At the r2SCAN level, Zn3Ga5 (space group R-3m) shows an a of 6.282 Å and a unit-cell parameter c of 11.78 Å. According to HSE06, K2PbSn2Se4 (space group C2/m) has a calculated lowest direct band-gap energy E_dir of 1.240 eV. According to TM, Zr3Zn3N (space group Fd-3m) has an average DOS within approximately ±0.4 eV of the Fermi level of 0.645 states/eV per atom. According to PBEsol, a (010)-oriented film of Ca2PbSnO6 (slab thickness of about 12 Å, indexed in the ordered cell, O atoms nearest the surface replaced with Se) has an average nearest-neighbor distance of 2.127 Å, a thickness excluding van der Waals radii of 12.74 Å and a distance from a substituent to the closest unsubstituted atom of the slab of 2.552 Å. According to PBEsol, Ir3Fe3Ni (space group Cmcm) (remark: not the ground state) has a cell volume per atom of 12.3 Å³ per atom. At the HISS level, a (100) slab of MgGaNO (space group Pca21) (14.0 Å thick film) shows a calculated lowest direct band-gap energy E_dir of 3.681 eV. According to HISS+SOC, a (110) slab of K3BiO4 (space group P-1) (7.6 Å thick film) has a VBM depth below vacuum of 5.75 eV. At the PBEsol level, Cr2CuAgSbS6 (space group C2) shows a net magnetic moment μ of 0.45 μ_B/atom. According to SG4, a substitutional Ge impurity at the Ga site (Ge_Ga) (12-fold site) in La3Ga3Al8 (space group Immm) (site fraction 1/9) has an average DOS within approximately ±0.4 eV of the Fermi level of 0.388 states/eV per atom. At the PBEsol+D3 level, MgHg3STe3 (space group Amm2) shows a formation energy of -0.29 eV atom⁻¹. According to HISS+SOC, a neutral S vacancy in HfZrCS (space group R3m) (28-atom cell) has an average DOS within approximately ±0.4 eV of the Fermi level of 0.165 states/eV per atom. At the HSE06 level, a substitutional vanadium impurity at the Mg site in NiAs-type MgTe (space group P63/mmc) (site fraction 1/36) (remark: doubtful) shows a calculated largest gap near E_F of 1.485 eV and a calculated HOMO-LUMO gap of 1.485 eV. In experiments on undoped MgTe (phase not stated), the band gap is 3.6 eV. According to r2SCAN, the (11-20) surface of SrRhF6 (space group R-3m) (10.8 Å film) (remark: doubtful: the smearing may have much effect on the result) has a largest local magnetic moment (spin contribution) of 0.666 μ_B. At the PBEsol level, Ba2CN2Br2 (space group C2/m) shows a formation energy of -1.54 eV atom⁻¹. At the r2SCAN level, CoNi4 (space group C2/m) shows a cell volume per atom of 10.6 Å³ per atom. At the r2SCAN level, MgZn3O4 (space group Cmcm) shows a cell volume per atom of 12.3 Å³ per atom.